We ran a mean-field microkinetic model on r²SCAN+rVV10//rev-vdW-DF2 (worse than guessing on published processes) on Mo growth on Mo(110) by thermal ALD with alternating pulses of Mo(acac)3 and (CH3)3CNH2 (doses: 10 Pa for 2 s then 100 Pa for 10 s, with 5 s purges, acac: acetylacetonate) (remark: this model missed its lab check; the precursor already loosens a ligand as it lands; the model has no sink for the precursor's carbon, so any that stays limits growth; no growth of Mo, with solid MoC favoured; that may be false, as this functional puts deposition too far uphill) and found that its net Mo growth per cycle (100 °C) is 0.00 atoms/nm².
When a Ge_Al center in aluminum antimonide in F-43m ([defect] = 1×10²⁰ cm⁻³, q = +1, ignoring scattering from mobile carriers) is calculated with PBEsol (partly with r²SCAN force constants) + T-matrix and Boltzmann transport (remark: the same calculation in r2SCAN missed its lab check on dopants that give free carriers), the mean phonon-defect scattering rate from the mass change alone (0.5 THz) is 0.012 ns⁻¹, the mean phonon-defect scattering rate from the mass change alone (1 THz) is 0.33 ns⁻¹, the mean phonon-defect scattering rate from the mass change alone (1.5 THz) is 6.6 ns⁻¹, the mean phonon-defect scattering rate from the mass change alone (2 THz) is 9.2 ns⁻¹ and the mean phonon-defect scattering rate from the mass change alone (3 THz) is 2.3 ns⁻¹.
We ran RPBE on V2AlC MAX phase in P63/mmc (remark: not checked against measurements) and found that its electron-phonon coupling constant λ is 0.277, its transport electron-phonon coupling constant λ_tr (along a) is 0.303, its transport electron-phonon coupling constant λ_tr (along c) is 0.277 and its logarithmic average phonon energy ω_log is 33.2 meV.
When a Zn atom (neighbours O at 1.93, 1.99, 2.00 and 2.04 Å; H at 1.82 Å; nearest metal Zn at 2.86 Å; 1.82 Å from the defect) at interstitial H (charge 0; as H on metal; nearest metals Zn at 1.7 Å, Zn at 1.8 Å, Zn at 2.1 Å, Zn at 3.0 Å and Zn at 3.1 Å) in amorphous indium zinc oxide with an atomic In:Zn ratio of 1:5 is calculated with LAK on r²SCAN geometries (remark: a learned potential made the glass; the structure isn't a minimum in HSE06; this form is never the stable one in HSE06), the net s spin on the atom (in its PAW sphere) is -0.010 electrons, the net p spin on the atom (in its PAW sphere) is -0.007 electrons and the net d spin on the atom (in its PAW sphere) is 0.078 electrons.
We ran r²SCAN on polar orthorhombic (Pca21) HfO2 with Sc on 12.5% of the cation sites and compensating vacancies on 3.12% of the O sites (stress-free, one quasi-random Hf28Sc4O62 cell, uniform polarization reversal with the polar and spacer layers swapping roles) (remark: the same calculation in r2SCAN+rVV10 missed its lab check; real films switch at far lower fields) and found that its intrinsic coercive field from the path's steepest slope (forward) is 11.3 MV/cm and its intrinsic coercive field from the path's steepest slope (backward) is 12.0 MV/cm.
When the etch step (*Ge)SiCl3 + *Ge-Cl → *Ge-*Ge + SiCl4(g), where the two that stay were already bonded before the step (SiCl4 leaving, with a neighbour's Cl; once the site has reacted with 2 HCl) on Cl-terminated Si0.5Ge0.5(100)-(2×1) with one Cl per dimer atom (at the silicon atom originally bound to chlorine at 2.03, 2.03 and 2.04 Å and to germanium at 2.43 Å, with the 2.43 Å bond being cleaved, 1.22 nm² slab model) is calculated with RPBE//r²SCAN+rVV10 (remark: r2SCAN+rVV10 missed its lab check on desorption; a better way to the gas may need less; includes the strain of a crowded layer; may include the relief of strain in an etched pit; one random arrangement of the alloy), the desorption energy of the gaseous product is -0.24 eV.
When gaseous SiMe3(Me-amd) (name: (N,N'-dimethylacetamidinato)trimethylsilane) is calculated with binary-encounter-Bethe (BEB) theory on Hartree-Fock orbitals with an ωB97M-V threshold (remark: not checked against measurements), the peak total electron-impact ionization cross section is 26.0 Å² and the electron energy at the peak of the ionization cross section is 74 eV.
When butanal adsorbed on amorphous WO3 surface bearing 4.1 OH groups per square nanometer, a model of the native oxide on W metal (slab cell with a surface area of 1.46 nm²) is calculated with r²SCAN+rVV10 (remark: not checked against measurements; one patch of a glass that a learned potential made), the molecular adsorption energy (negative if bound) is -1.08 eV.
When a Ga atom (bonded to 4 O; 3.47 Å from the defect) at an O vacancy holding two H (charge +2; as one H on metal and a hydroxyl; the missing O was bonded to 2 In and 2 Zn; nearest metals Zn at 1.7 Å, Zn at 1.9 Å, In at 2.9 Å, In at 3.4 Å and Ga at 3.5 Å) in amorphous InGaZnO4 (cooled at 270 K/ps) is calculated with LAK on r²SCAN geometries (remark: such values missed their lab check; a learned potential made the glass; includes a lasting rearrangement of the glass), the quadrupole coupling C_Q of ⁷¹Ga is -7.5 MHz.
We ran HSE06 ΔSCF on r²SCAN geometries on a Ga atom (neighbours O at 1.80, 1.83 and 1.90 Å; H at 1.72 Å; nearest metal Ga at 3.16 Å; 1.72 Å from the defect) at an O vacancy holding one H (charge +1; as H on metal; the missing O was bonded to 2 Ga and 1 Zn; nearest metals Ga at 1.9 Å, Zn at 1.9 Å, Ga at 2.4 Å, Ga at 3.7 Å and Zn at 3.9 Å) in a-In–Ga–Zn–O with cation ratio In:Ga:Zn = 1:3:2 (remark: not checked against measurements; a learned potential made the glass; without the cell's charged background, about 0.2 eV higher per unit of positive charge) and found that its core-level Ga 2p binding-energy shift (relative to its element's mean in the defect-free film) is 0.18 eV.
We ran ωB97M-V//ωB97X-D3(BJ) on gaseous SnMeI (name: iodo(methyl)tin) and found that its Sn 5p share of the orbital emptied by vertical ionization is 28 %, its I 5p share of the orbital emptied by vertical ionization is 28 %, its C 2p share of the orbital emptied by vertical ionization is 19 %, its Sn 5s share of the orbital emptied by vertical ionization is 18 % and its root-mean-square radius of the orbital emptied by vertical ionization is 2.2 Å.
We ran rev-vdW-DF2 on the reaction HCl* + O* → OH* + Cl* on Ni/Si-terminated NiSi(111) precovered with 10.4 O per nm² (1.16 nm² cell) (remark: not checked against measurements; the surface itself rearranges; the layer rearranges into a lower form than its reference; an adsorbed state may be short-lived; the layer has a lower arrangement that the search missed; the search may have missed a lower arrangement of the layer; may include a further rebuilding of the surface) and found that its reaction energy (each species adsorbed separately) is -0.64 eV.
We ran ωB97M-V/SMD//B3LYP-D4 on the aqueous cleavage of the Si-O bond of SiF-O at a corner of the cage Si4O6, whose other corners bear H (a cluster model of SiO2) by H3PO4 (extra explicit waters: 3, etchant: 1 M, mechanism: associative) (remark: this method missed its lab check; in ωB97M-V/SMD it lies below a neighboring minimum, so is no barrier from that side) and found that its Gibbs energy of the third transition state relative to the separated reactants (H transfer, 25 °C) is 19.5 kJ/mol.
When the reaction O-H* + RuCp2 → O-Ru(C5H5)* + CpH (first ligand exchange) on low-cristobalite SiO2(101) with 4.9 single silanol groups per square nanometre (lateral cell area of 1.63 nm²) is calculated with ωB97M-V//r²SCAN+rVV10 (remark: not checked against measurements), the adsorption energy before reaction (negative if bound) is -0.87 eV, the reaction energy (from the separated reactants to the separated products) is 2.25 eV, the reaction energy (from the separated reactants to the separated products, at the best site found) is 1.91 eV, the reaction energy (from the separated reactants to the adsorbed products, before desorption) is 0.61 eV and the desorption energy of the gaseous product is 1.64 eV.
When the aluminum vacancy on a D022-structured Al3Nb surface with (110) orientation and an outermost Al layer (unreconstructed, termination with the lowest surface energy) is calculated with GGA-PBEsol (remark: not checked against measurements), the effective formation energy (against the bulk, stoichiometric crystal at 300 °C) is 1.35 eV.
When splitting of CHNCH* into HCN* + CH* on the mixed aluminum/cobalt-terminated CoAl(110) surface is calculated with optB88-vdW//rev-vdW-DF2 (remark: the same calculation in rev-vdW-DF2 missed its lab check), the activation barrier from the adsorbed reactant is 0.56 eV.